DFT results

Within ωB97M-V//ωB97X-D3(BJ), gaseous GaCpMe2 (name: (cyclopentadienyl)dimethylgallium) is found to have a carbon 2p content of the orbital vacated by vertical electron removal of 93 % and an rms radius of the hole orbital for vertical ionization of 2.0 Å. The reaction N-H* + MoCl5 → N-MoCl4* + HCl at a full inhibitor layer of benzotriazole (bound by benzotriazole + NH2* → C6H4N3* + NH3; 3.4 per nm²) on amorphous Si3N4 with 4.3 NH2 and 4.3 NH per 100 Å² of surface (surface cell area 1.16 nm²) was studied in rev-vdW-DF2//r2SCAN+rVV10 (remark: not checked against measurements; its edge-sharing tetrahedra may be unusually reactive; one patch of a glass that a learned potential made; other bonds change too; the by-product is still bonded; the slab has a lower form), where its energy of reaction for forming the intermediate from isolated reactants (by-product not yet released) equals 0.58 eV.